DFT results

compound  symmetry  expt.  functional  energy of formation [eV/atom]
orthorhombic LaCuP₂  Fmm2  -  r²SCAN  -1.02
Sr3CaPd8  R3m  -  r²SCAN  -0.67
Ni4CuAl3  P4/mmm  -  r²SCAN  -0.51
W8Mo  I4/mmm  -  r²SCAN  0.01
rhombohedral cesium hexabromotungstate(V)  R3m  -  r²SCAN+U+rVV10  -0.90
hexagonal YCuGa  P6₃/mmc  -  r²SCAN  -0.56
hexagonal Sc₃Ru₃Sn₂Si  P-62m  -  r²SCAN  -0.76
monoclinic Tl₃CeRh₂S₆  C2/m  -  r²SCAN  -0.87
monoclinic RbNa₂ZrF₈  P2/m  -  r²SCAN  -3.21
monoclinic Li₃Pm₂DyTe₆  C2/m  -  r²SCAN+rVV10  -1.53
orthorhombic MgFeGeO₄  Imma  -  r²SCAN+U  -2.19
tetragonal Zr₃Mn₂Al  P4/mmm  -  r²SCAN  -0.17
monoclinic Na₃Cr₂SbTe₆  C2/m  -  r²SCAN+rVV10  -0.65
Ca2Y3Te6  C2/m  -  r²SCAN+rVV10  -1.77
cubic Nb₂Rh₆B  Fm-3m  -  r²SCAN  -0.57
tetragonal Ni₁₄GaSi  P4/mmm  -  r²SCAN  -0.15
orthorhombic RbTiCl₅  Imm2  -  r²SCAN+rVV10  -1.98
monoclinic Sr₆Au₂O  P2₁/c  -  r²SCAN  -1.01
cubic Rb₄Mg₃MnF₁₂  Im-3m  -  r²SCAN+U  -3.42
monoclinic LiCoP₂O₇  P2₁  -  r²SCAN+U  -2.22
Mg6CdIn  P-6m2  -  r²SCAN  -0.09
orthorhombic La₄NiIr₃  Pmm2  -  r²SCAN  -0.66
orthorhombic K₂FeVS₄  Fddd  -  r²SCAN+rVV10  -1.24
monoclinic PaTl₂Po₃  C2/m  -  r²SCAN+rVV10  -0.48
cubic Ta₃W₅  Im-3m  -  r²SCAN  -0.10
triclinic Mn₃O₄F₂  P-1  -  r²SCAN+U  -2.17
cubic MnCoRhGa  F-43m  -  r²SCAN  -0.44
LaIn3  I4/mmm  LaIn3 (AuCu3 type, Pm-3m): formation enthalpy = -209 kJ/mol (298 K, calorimetry)  r²SCAN  -0.53
orthorhombic Y₂CuScTe₅  Cmc2₁  -  r²SCAN+rVV10  -1.30
rhombohedral Y₂Co₂O₇  R-3  -  r²SCAN+U  -2.31
YCo2Al2B  P4/mmm  -  r²SCAN  -0.47
Co2Ga9  P21/c  -  r²SCAN  -0.11